BiScO3 (bismuth scandium oxide) (Pcca, orthorhombic) by r2SCAN meta-GGA => Bi 6s PDOS per atom integrated over occupied states 1.7, centroid of the occupied Bi 6s PDOS (E_VBM = 0) -8.24 eV, Bi 6p PDOS per atom integrated over occupied states 1.4, centroid of the occupied Bi 6p PDOS (E_VBM = 0) -3.59 eV, Sc 3d PDOS per atom integrated over occupied states 1.2, centroid of the occupied Sc 3d PDOS (E_VBM = 0) -2.46 eV
Rb3PuCl7 (Cm) by r²SCAN+rVV10 => volume 33.0 A^3/atom
Mn21Nb2B6 (Fm-3m, cubic) by r2SCAN meta-GGA => mean Bader charge on niobium atoms 0.81 e, mean Bader charge on manganese atoms 0.25 e, mean Bader charge on boron atoms -1.14 e
CuCoSc2C (P4/mmm, tetragonal) by r2SCAN meta-GGA => orbital-resolved DOS at E_F for Sc 3d (eV⁻¹ per Sc atom) 0.32, orbital-resolved DOS at E_F for Co 3d (eV⁻¹ per Co atom) 0.34, orbital-resolved DOS at E_F for Cu 3d (eV⁻¹ per Cu atom) 0.052, orbital-resolved DOS at E_F for C 2p (eV⁻¹ per C atom) 0.070
C26H24N2O4 (P-1, triclinic) by r²SCAN+rVV10 => elastic modulus c45 2.5 GPa, elastic modulus c46 7.1 GPa, elastic modulus c56 5.7 GPa
C8H8Cl2CuNO2 (P-1, triclinic) by r²SCAN+rVV10 => minimum hydrogen–oxygen bond distance d_min 1.02 Å, minimum nitrogen–hydrogen bond distance d_min 1.03 Å, minimum hydrogen–carbon bond distance d_min 1.08 Å, minimum carbon–oxygen bond distance d_min 1.23 Å, minimum nitrogen–carbon bond distance d_min 1.34 Å, minimum copper–carbon bond distance d_min 2.03 Å
NbScC (Pmmn, orthorhombic) by r2SCAN meta-GGA (remark: metallic, and in good metals electrons carry most of the heat) => B/G ratio 1.52, compressional wave velocity 6.67 km s⁻¹, shear wave velocity 3.95 km s⁻¹, mean sound speed 4.38 km s⁻¹, Debye temperature 520 K, amorphous limit of the lattice thermal conductivity 1.3 W m⁻¹ K⁻¹
AlPdSi (F-43m, cubic) by r2SCAN meta-GGA => avg. Bader vol. (Pd) 24.9 Å3, avg. Bader vol. (Al) 6.5 Å3, avg. Bader vol. (Si) 17.0 Å3
FeMnScSi2 (I-4m2, tetragonal) by HSE06 hybrid DFT => calculated band gap E_g 0.00 eV
Pd2Mg3Sr2 (C2/m, monoclinic) by r2SCAN meta-GGA => enthalpy of formation -0.47 eV/atom
V3WMo8 (Immm) by r2SCAN meta-GGA => spectral position of the reflectivity minimum 400 nm, reflectivity at the dip wavelength 53 %
BiYSe3 (P21/m, monoclinic) by r2SCAN meta-GGA => band gap E_g neglecting spin-orbit coupling (r2SCAN) 1.65 eV
Ba3Zn2Sb4 (C2/m) by r²SCAN+rVV10 => elastic modulus c44 29.6 GPa, elastic modulus c55 24.9 GPa, elastic modulus c66 20.4 GPa, elastic modulus c15 6.6 GPa, elastic modulus c25 2.4 GPa, elastic modulus c35 3.1 GPa
Zn3V2O18P4 (Fmm2, orthorhombic) by r2SCAN meta-GGA => calculated band gap E_g 1.73 eV
InCa2SbO6 (C2/m, monoclinic) by r2SCAN meta-GGA => volume 12.6 A^3/atom
Cd2PCl (I-42d, tetragonal) by r²SCAN+rVV10 => basal-plane hole effective mass 2.2 m₀, hole effective mass along c 1.3 m₀
Hf2Al6Ge (C2/m) by r2SCAN meta-GGA => modulus of the germanium nuclear quadrupole coupling e²Qq/h 96.5 MHz, highest nuclear quadrupole resonance frequency of germanium 16.0 MHz
AlCuPd2 (I4/mmm, tetragonal) by r2SCAN meta-GGA => minimum palladium–aluminum bond distance d_min 2.62 Å, minimum palladium–copper bond distance d_min 2.62 Å
Co2K6O7 (P21/c, monoclinic) by r²SCAN+U => elastic modulus c11 64.2 GPa, elastic modulus c12 29.4 GPa, elastic modulus c13 25.2 GPa, elastic modulus c22 69.3 GPa, elastic modulus c23 27.9 GPa, elastic modulus c33 55.1 GPa
Rh2Mg3Ca2 (C2/m, monoclinic) by r2SCAN meta-GGA => real part ε_1 of the complex permittivity for 633 nm light -6.9, ε_2 at 633 nm 12
Ag4OF (P2/m, monoclinic) by r2SCAN meta-GGA => mean Bader charge on silver atoms 0.43 e, mean Bader charge on oxygen atoms -0.99 e, mean Bader charge on fluorine atoms -0.75 e
Y6Ir5Au (Immm) by r2SCAN meta-GGA => Y 4d PDOS per atom integrated over occupied states 2.1, DOS-weighted average of E − E_F over occupied Y 4d states -2.85 eV, Ir 5d PDOS per atom integrated over occupied states 8.1, DOS-weighted average of E − E_F over occupied Ir 5d states -2.51 eV, Au 5d PDOS per atom integrated over occupied states 9.6, DOS-weighted average of E − E_F over occupied Au 5d states -5.34 eV
Cu4GeP8 (I41/a) by r²SCAN shifted to the HSE06 gap => n(E ⊥ c) at 589 nm 4.48, refractive index n in the crystallographic c direction at λ = 589 nm 4.62
CuCo2La (Pmmn, orthorhombic) by r2SCAN meta-GGA => orbital-resolved DOS at E_F for La 5d (eV⁻¹ per La atom) 0.50, orbital-resolved DOS at E_F for La 4f (eV⁻¹ per La atom) 0.054, orbital-resolved DOS at E_F for Co 3d (eV⁻¹ per Co atom) 0.42, orbital-resolved DOS at E_F for Cu 3d (eV⁻¹ per Cu atom) 0.11
Rh2FeBa4O9 (P321, trigonal) by r²SCAN+U => effective valence band density of states (300 K) 6.6e+20 per cm³, energy separation to the next valence band of the same spin 0.00 eV, energy spacing ΔE between the α- and β-spin valence-band tops 0.06 eV
CaBa3Te4 (Cmmm, orthorhombic) by r²SCAN+rVV10 => elastic modulus c44 13.0 GPa, elastic modulus c55 35.6 GPa, elastic modulus c66 13.2 GPa
RbPdHBr6 (P-1) by r²SCAN+rVV10 => electron density-of-states effective mass 1.6 m₀, conduction-band effective DOS at room temperature 4.9e+19 per cm³, energy separation to the next conduction band 0.35 eV, hole effective mass m_h* 1.7 m₀, effective hole mass for density of states calculations 4.5 m₀, effective valence band density of states (300 K) 2.4e+20 per cm³
YbCsS2 (R-3m, rhombohedral) by r²SCAN+rVV10 => magnetic moment 0.00 Bohr magnetons per atom
Y4Ni2In5 (P2/m) by r2SCAN meta-GGA => elastic modulus c44 40.7 GPa, elastic modulus c55 30.2 GPa, elastic modulus c66 47.8 GPa, elastic modulus c15 -5.3 GPa, elastic modulus c25 -0.2 GPa, elastic modulus c35 3.5 GPa
MgAgIn14 (P4/mmm) by r2SCAN meta-GGA => Ag 4d PDOS per atom integrated over occupied states 9.8, DOS-weighted average of E − E_F over occupied Ag 4d states -4.90 eV, In 5s PDOS per atom integrated over occupied states 1.3, DOS-weighted average of E − E_F over occupied In 5s states -4.63 eV, In 5p PDOS per atom integrated over occupied states 1.8, DOS-weighted average of E − E_F over occupied In 5p states -3.59 eV
VTi5S10 (P-1, triclinic) by r2SCAN meta-GGA => elastic modulus c44 41.1 GPa, elastic modulus c55 54.5 GPa, elastic modulus c66 44.4 GPa, elastic modulus c14 1.1 GPa, elastic modulus c15 -1.5 GPa, elastic modulus c16 2.6 GPa
Cu2ZrGe2 (I4/mmm, tetragonal) by r2SCAN meta-GGA => electronic density of states at the Fermi level N(E_F) 0.31 per eV per atom